First-principles data

Crystal & Space group & Method & Remark & Mixing energy relative to YSCl and YSeCl in the Pmmn structure [meV per atom] \\
\hline
Y$_4$Se$_3$SCl$_4$ & Fmm2 & DFT (LDA) & doubtful: it includes the strain energy of another functional's geometry & 3.102 \\